Computed values

compound & symmetry & system & method & remark & result \\
\hline
zinc-blende GaAs & F-43m & Si on As's site next to a vacancy of Ga, net spin 0 μB at charge 0 and 1 μB at charge -1 & HSE06 & it has rearranged away from the named sites; the same atoms are lower as another defect; one charge is never the lowest (negative U); one vibration describes it poorly; such values missed their lab check & effective phonon energy (charge 0, along the 0/-1 configuration coordinate) 21 meV; Huang Rhys factor (charge -1, from the geometry of charge 0) 29; effective phonon energy (charge -1, along the 0/-1 configuration coordinate) 19 meV \\
(0001) surface of β-Si3N4 terminated by Cl (6.0 nm⁻²) and NH (6.0 nm⁻²) & - & etch step (*N)2(*NH)SiCl + HF(g) → (*N)(*NH)SiClF + *NH (HF breaking the Si-N back bond (to *N)), 1.50 nm² cell & RPBE//r2SCAN+rVV10 & not checked against measurements & adsorption energy before reaction (negative if bound) -0.02 eV; reaction energy (from the separated reactants to the product) 0.39 eV; reaction energy (from the separated reactants to the product, at the best site found) 0.28 eV \\
H-terminated Si0.5Ge0.5(100)-(2×1) (one H per dimer atom) & - & band of the Si-H stretch of SiH bonded to three Ge (mixed with the Si-H stretch of SiH bonded to two Ge and Si; one mode per cell), 1.2 nm² cell & r2SCAN+rVV10 & not checked against measurements; one random arrangement of the alloy & infrared intensity (per cell, field normal to the surface) 3.3 km/mol \\
the reaction Ru(hfac)2(CO)2* → Ru(CF3C(O)CC(CF3)O)(hfac)(CO)2* + H* on Ru(0001) precovered with 23.9 B per nm² & - & 1.59 nm² cell, hfac: hexafluoroacetylacetonate & optB88-vdW//rev-vdW-DF2 & the same calculation in rev-vdW-DF2 missed its lab check on clean surfaces' barriers; the barrier may be too high, as the path starts above the reactants' lowest state; the search may have missed a lower arrangement of the layer & activation barrier from the adsorbed reactant 1.39 eV; energy of the transition state relative to the gas-phase reactant 0.01 eV \\
the reaction HCOOH* → HCOO* + H* on Rh(211) precovered with 9.4 CO per nm² & - & 1.07 nm² cell & rev-vdW-DF2 & - & O-H distance in the transition state (breaking bond) 2.59 Å; magnitude of the transition state's imaginary frequency (rigid slab) 53 cm-1; net Bader charge on the adsorbate in the transition state -0.57 e; zero-point correction to the forward barrier -0.16 eV \\
diamond cubic Si & Fd-3m & Au on Si's site next to Ga on Si's site, charge -1, spin 1/2, about Cs symmetry, nucleus: Si with 4 Si at 2.32 to 2.36 Å, 4.69 Å from the atom with the most spin, mean of 2 alike & DD-PBE0 on HSE06 geometries & the isotropic part lacks core polarization & isotropic ²⁹Si hyperfine coupling a -13.2 MHz; axial ²⁹Si hyperfine coupling b (A∥ = a + 2b) -2.47 MHz \\
a-InGaO (In:Ga = 1:5) & - & Ga atom (bonded to 4 O; 2.97 Å from the defect) at interstitial H (charge -1; as H on metal; nearest metals Ga at 1.6 Å, Ga at 2.1 Å, In at 2.9 Å, Ga at 3.0 Å and Ga at 3.0 Å) & r2SCAN & not checked against measurements; a learned potential made the glass; usually not the lowest form at this charge; without the cell's charged background, about 0.2 eV higher per unit of positive charge; with the core hole its sign may differ & initial-state Ga 1s binding-energy shift (relative to its element's mean in the defect-free film) -0.12 eV; initial-state Ga 1s binding-energy shift (relative to the same atom without the defect) -0.01 eV \\
bare NiAl(110) & - & ordered monolayer of the alkyne C8H6 (R-C≡CH → RCC* + ½ H2, R = phenyl), 4.33 molecules per nm², 2 per cell & rev-vdW-DF2 & this kind of calculation missed its lab check; such tilts were far too large & mean tilt of the tails from the surface normal 22.5 degrees \\